According to DFT-r2SCAN, Hf1 Pd7 Sb2 (#139) has an absorption cross section per particle volume (C_abs/V) for a small sphere immersed in water, 400 to 700 nm of 13 μm²/μm³ and an absorption cross section per particle volume (C_abs/V) for a small sphere immersed in water, 700 to 1350 nm of 4.5 μm²/μm³.
According to r2SCAN+rVV10, ordered RbTe0.5S1.5 (#14) has a Te-site Vzz of -37.2 ×10²¹ V/m² and a η of the EFG at Te of 0.06.